DFT results

crystal, symmetry, case, theory, remark, result
Mn3Si2Te6, P-31c, -, PBEsol+DMFT, not the ground state, maximum dynamically screened moment of a d shell in the paramagnetic state 4.801 μB; highest instantaneous on-site magnetic moment of the d electrons 4.822 μB
hexagonal SnFe3, -, -, PBEsol+DMFT, -, maximum dynamically screened moment of a d shell in the paramagnetic state 1.896 μB; highest instantaneous on-site magnetic moment of the d electrons 2.385 μB
ZnFePO5, P-1, "neutral O vacancy (site 2 of 5), 32-atom cell", PBEsol+DMFT, -, maximum dynamically screened moment of a d shell in the paramagnetic state 4.722 μB; highest instantaneous on-site magnetic moment of the d electrons 4.747 μB
rhombohedral Al2Fe5, #166, -, PBEsol+DMFT, -, maximum dynamically screened moment of a d shell in the paramagnetic state 2.204 μB; highest instantaneous on-site magnetic moment of the d electrons 2.536 μB
(1 0 1)-oriented tetragonal Rh2KP2 surface, #139, 3.7 Å film, PBEsol+DMFT, -, maximum dynamically screened moment of a d shell in the paramagnetic state 0.077 μB; highest instantaneous on-site magnetic moment of the d electrons 1.184 μB; quasiparticle mass enhancement 1/Z 1.067
Ir2Rh, Immm, "(001) surface, 4.0 Å film", PBEsol+DMFT, -, maximum dynamically screened moment of a d shell in the paramagnetic state 0.253 μB; highest instantaneous on-site magnetic moment of the d electrons 1.298 μB; quasiparticle mass enhancement 1/Z 1.142
tetragonal CrBr2 (chromium dibromide), #136, "(0 0 1)-oriented surface, 7.5 Å film", PBEsol+DMFT, -, maximum dynamically screened moment of a d shell in the paramagnetic state 3.997 μB; highest instantaneous on-site magnetic moment of the d electrons 4.057 μB
Ca2Co4Ge3P, P4mm, "neutral Co vacancy (next to 4 Ge), 40-atom cell", PBEsol+DMFT, -, maximum dynamically screened moment of a d shell in the paramagnetic state 0.286 μB; highest instantaneous on-site magnetic moment of the d electrons 1.395 μB